Formula, Space group, lab value, Theory, Remark, Net moment [μB/atom]
ZrPd3, "Pm-3m, #221", -, DFT-r2SCAN, -, 0.00
Mn4N3, "P4/mmm, #123", -, DFT-r2SCAN, -, 0.08
La2Si, "I4/mmm, #139", -, DFT-r2SCAN, -, 0.00
Sc4C2As, "Cmcm, #63", -, DFT-PBEsol, the magnetic order is undecided, 0.11
Fe4Ir, "R-3m, #166", -, DFT-r2SCAN, -, 2.43
CaLaGe3, "Cmcm, #63", -, DFT-r2SCAN, -, 0.00
GdCl2, "P63/mmc, #194", -, r2SCAN+rVV10, the magnetic order is undecided, 2.67
antiperovskite Ca3AuN, -, -, DFT-r2SCAN, -, 0.00
CaZr2Ir2, "P4/mbm, #127", -, DFT-r2SCAN, -, 0.00
LaSc7In24S48, "R3, #146", -, r2SCANh, -, 0.00
alpha-Fe2O3, R-3c, "saturation moment per atom = 0.002 μB (α (hematite), in a saturating field, along perpendicular to [111], weak ferromagnetic moment of canted antiferromagnet)", r2SCAN+rVV10, -, 0.00
Sc2AlN, C2/c, -, DFT-r2SCAN, -, 0.00
Ag2HgSiTeS3, "Cm, #8", -, HSE06+D3, -, 0.00
Cu2SnSeS2, "Cmc21, #36", -, DFT-HSE06, -, 0.00
Be8SnSi8Sb15, "C2, #5", -, HSEsol, -, 0.00
AgGa2PSe2, "I-4m2, #119", -, r2SCAN+rVV10, -, 0.00
Na2ZnGeS4, "I-4, #82", -, r2SCAN+rVV10, -, 0.00
Ti3B4, Immm, -, DFT-PBEsol, -, 0.00
BaPd3Sn, "I4mm, #107", -, r2SCAN+rVV10, -, 0.00
LaSb3O9, Cmcm, -, DFT-HSE06, -, 0.00
2H-TaS2, -, -, r2SCAN+D4, the magnetic order is undecided, 0.24
Mg5Zn6, "P3m1, #156", -, DFT-r2SCAN, -, 0.00
CsGa7, "R-3m, #166", -, DFT-r2SCAN, -, 0.00
Ga4GeSb2Se, I-4, -, r2SCAN+rVV10, -, 0.00
AgAlO2, Pna21, -, r2SCAN+rVV10, -, 0.00
Co4Pd3, "I4/mmm, #139", -, DFT-r2SCAN, -, 1.24
Bi3SnS6, "Cmc21, #36", -, r2SCAN+rVV10, -, 0.00
InGaSeS, "P-3m1, #164", -, vdW-DF3-opt2, -, 0.00
KTe2F9, P-1, -, r2SCAN+rVV10, -, 0.00
Li3Cu7P4, "C2/m, #12", -, DFT-r2SCAN, -, 0.00
Ag2ZnSnS4, "I-4, #82", -, HSE06+D3, -, 0.00
Rb2GeSe3, "P-1, #2", -, DFT-r2SCAN, -, 0.00